According to PBE, a freestanding sheet of Br4 Pb1 Sn1 has a calculated E<sub>g</sub> of 2.2 eV.

At the LDA level, neutral antisite Mg on the Zn sublattice (site 1 of 2) in ordered Mg<sub>0.25</sub>Zn<sub>0.75</sub>O [I-42m] (under +2.4% of biaxial strain in the (001) plane, 32-atom cell, from the pure elements) (remark: doubtful: it includes the strain energy of another functional's geometry) shows a formation enthalpy of -2.4 eV.